First-principles data

## 1T-Li2NiO2
r2SCAN+U results
remark: without scattering by spins
lattice thermal conductivity along the a axis at room temperature from the Boltzmann transport equation with r2SCAN+U: 13.98 W/m-K
b-axis κ_L at room temperature from the phonon BTE with r2SCAN+U: 13.98 W/m-K
phonon thermal conductivity in the c direction at room temperature from the BTE with r2SCAN+U force constants: 9.46 W/m-K
lattice thermal conductivity along the most conductive direction at room temperature (BTE, r2SCAN+U): 13.98 W/m-K
average lattice thermal conductivity of the isotopically pure crystal at room temperature (BTE, r2SCAN+U): 12.75 W/m-K

## Mg5Rh2 (10-10) surface [No. 194]
PBEsol results
vacuum work function: 3.68 eV

## Th3Cu2Ge4 [C2/m]
the Boltzmann equation for a metal (on r2SCAN's electron-phonon coupling, with PBEsol's spin-orbit correction) results
electronic mean free path ℓ at room temperature from r²SCAN, with any spin–orbit coupling correction included: 10.0 nm
phonon contribution to the electrical resistivity at room temperature at the r2SCAN level, with any spin-orbit coupling (SOC) correction included: 63.33 μΩ·cm
r2SCAN resistivity of a square wire of width 8 nm at room temperature, including any spin-orbit correction: 104.3 μΩ·cm
Drude scattering time τ at room temperature: 25.4 fs
resistivity anisotropy ρ_max/ρ_min (r2SCAN, with any spin-orbit correction): 1.60
r2SCAN electron-phonon resistivity at room temperature in the lowest-resistivity direction, including any SOC correction: 51.01 μΩ·cm

## As2SO6 (001) surface [No. 18]
r2SCAN+rVV10 results
surface energy per unit area: 0.19 J m⁻²